beta-SrAl2O4 (P6322): theory against experiment

Lattice constant a: calculated: HSE06 hybrid DFT 5.107 Å | lab: 5.13 Å
Lattice constant c: calculated: HSE06 hybrid DFT 8.685 Å | lab: 8.44 Å